DFT results

- perovskite BaTiO3, (001) film clamped to the lattice of SrVO3, space group P4mm, pseudocubic axes a ≤ b: PBEsol (remark: the same calculation in PBEsol on the r2SCAN+rVV10 structure missed its lab check) high-frequency dielectric constant along a 6.00, bb component of the electronic dielectric tensor 6.00, cc component of the high-frequency dielectric tensor ε_∞ 5.01
- Si-doped anatase TiO2 (1 Si replacing Ti per 8 f.u.), (101) film at +2% biaxial strain, space group Cm, the ideal anatase cell's axes: PBEsol (remark: the same calculation in PBEsol on the r2SCAN+rVV10 structure missed its lab check) high-frequency dielectric constant along a 6.50, bb component of the electronic dielectric tensor 6.28, cc component of the high-frequency dielectric tensor ε_∞ 6.05
- SrO with the sodium chloride structure, stress-free, space group Fm-3m, pseudocubic axes a ≤ b ≤ c: PBEsol on r2SCAN+rVV10 geometries (remark: this method missed its lab check) high-frequency dielectric constant along a 3.86, bb component of the electronic dielectric tensor 3.86, cc component of the high-frequency dielectric tensor ε_∞ 3.86
- rutile TiO2 with 1 Ti replaced by Al and 1 interstitial hydrogen in a supercell of 8 formula units, (110) layer lattice-matched by strain to RuO2, lowest in energy of the arrangements tried, space group P1, parent rutile cell axes with a ≤ b: PBEsol (remark: the same calculation in PBEsol on the r2SCAN+rVV10 structure missed its lab check) high-frequency dielectric constant along a 6.50, bb component of the electronic dielectric tensor 6.62, cc component of the high-frequency dielectric tensor ε_∞ 7.14
- anatase TiO2, (112) film at -2% biaxial strain, space group C2/c, the ideal anatase cell's axes a ≤ b: PBEsol on r2SCAN+rVV10 geometries (remark: this method missed its lab check) high-frequency dielectric constant along a 6.89, bb component of the electronic dielectric tensor 6.89, cc component of the high-frequency dielectric tensor ε_∞ 6.27
- TiO2 in its rutile form, (110) film strained 25% of the way to the lattice of SnO2, space group Ima2, the ideal rutile cell's axes a ≤ b: PBEsol (remark: the same calculation in PBEsol on the r2SCAN+rVV10 structure missed its lab check) high-frequency dielectric constant along a 7.18, bb component of the electronic dielectric tensor 7.18, cc component of the high-frequency dielectric tensor ε_∞ 8.27
- anatase TiO2 supercell of 16 formula units with 1 La substituting for Ti and 1 F for O, most favorable arrangement found, cell and ions relaxed, space group Pm, axes referred to ideal anatase, a ≤ b: LDA (remark: the same calculation in PBEsol on the r2SCAN+rVV10 structure missed its lab check) high-frequency dielectric constant along a 6.50, bb component of the electronic dielectric tensor 6.25, cc component of the high-frequency dielectric tensor ε_∞ 5.88
- perovskite-phase SrTiO3 with 1 zinc and 2 tantalum co-substituted for titanium in every 8 formula units, minimum-energy configuration among those sampled, fully optimized, P1 symmetry, a ≤ b ≤ c in pseudocubic notation: LDA (remark: the same calculation in PBEsol on the r2SCAN+rVV10 structure missed its lab check; its symmetry isn't settled) high-frequency dielectric constant along a 5.64, bb component of the electronic dielectric tensor 5.64, cc component of the high-frequency dielectric tensor ε_∞ 5.60
- superlattice of alternating rutile TiO2 and GeO2 layers in the (110) orientation, 1 and 1 cation planes in turn, stress-free, space group Pmmm, the ideal rutile cell's axes a ≤ b: LDA (remark: the same calculation in PBEsol on the r2SCAN+rVV10 structure missed its lab check) high-frequency dielectric constant along a 5.67, bb component of the electronic dielectric tensor 5.67, cc component of the high-frequency dielectric tensor ε_∞ 6.74
- SrTiO3-based perovskite alloy with 1 Y on the Ti sublattice and 1 F on the O sublattice per 8 formula units, minimum-energy configuration among those sampled, fully optimized, P1 symmetry, a ≤ b ≤ c in pseudocubic notation: LDA (remark: the same calculation in PBEsol on the r2SCAN+rVV10 structure missed its lab check) high-frequency dielectric constant along a 5.60, bb component of the electronic dielectric tensor 5.55, cc component of the high-frequency dielectric tensor ε_∞ 5.30
- perovskite-type BaTiO3 in which tin replaces 6 of the titanium atoms in 8 formula units, single quasirandom supercell, fully relaxed at zero pressure, P4mm phase, pseudocubic lattice parameters a ≤ b ≤ c: LDA (remark: the same calculation in PBEsol on the r2SCAN+rVV10 structure missed its lab check) high-frequency dielectric constant along a 4.95, bb component of the electronic dielectric tensor 4.95, cc component of the high-frequency dielectric tensor ε_∞ 4.84
- rutile-type TiO2 with 2 substitutional Sc on the Ti sublattice and 1 vacancy on the O sublattice per 8-formula-unit cell, most stable configuration found, (101)-oriented film pseudomorphic on MoO2, P1 symmetry, axes of the ideal rutile cell: LDA (remark: the same calculation in PBEsol on the r2SCAN+rVV10 structure missed its lab check) high-frequency dielectric constant along a 5.55, bb component of the electronic dielectric tensor 5.82, cc component of the high-frequency dielectric tensor ε_∞ 6.49
- anatase TiO2:Pb,H (1 Pb replacing Ti, 2 interstitial H, 8-formula-unit cell), lowest-energy config. found, stress σ = 0, s.g. P2, ideal anatase axes a ≤ b: LDA (remark: the same calculation in PBEsol on the r2SCAN+rVV10 structure missed its lab check) high-frequency dielectric constant along a 6.35, bb component of the electronic dielectric tensor 6.35, cc component of the high-frequency dielectric tensor ε_∞ 6.01
- rutile-type TiO2 with 2 substitutional Al on the Ti sublattice and 1 vacancy on the O sublattice per 16-formula-unit cell, lowest arrangement found, (110) film at 0% biaxial strain, space group Fmm2, the ideal rutile cell's axes a ≤ b: PBEsol on r2SCAN+rVV10 geometries (remark: this method missed its lab check; for one orientation of the dopants) high-frequency dielectric constant along a 6.22, bb component of the electronic dielectric tensor 6.22, cc component of the high-frequency dielectric tensor ε_∞ 7.67
- rutile TiO2 with 2 Ga for Ti and 1 O vacancy in 8 formula units, lowest arrangement found, (001) film at +2% biaxial strain, space group P1, the ideal rutile cell's axes a ≤ b: PBEsol on r2SCAN+rVV10 geometries (remark: this method missed its lab check) high-frequency dielectric constant along a 5.81, bb component of the electronic dielectric tensor 5.93, cc component of the high-frequency dielectric tensor ε_∞ 6.89
- rutile TiO2, (101) film clamped to the lattice of RuO2, space group P21/c, the ideal rutile cell's axes: PBEsol (remark: the same calculation in PBEsol on the r2SCAN+rVV10 structure missed its lab check) high-frequency dielectric constant along a 7.58, bb component of the electronic dielectric tensor 7.33, cc component of the high-frequency dielectric tensor ε_∞ 8.78